Simulation summary

[PBEsol] MoRuTaV (space group F-43m): electrical resistivity at 300 K = 18.3 uOhm cm
[r²SCAN+rVV10] Mg2O5Zn3 (space group Imm2): calculated bandgap energy = 1.90 eV; vs expt.: Zn0.6Mg0.4O (alloy, wurtzite, P63mc): optical gap = 4.35 eV (film, 298 K, approximate, excitonic absorption edge, barrier layers, optical transmittance)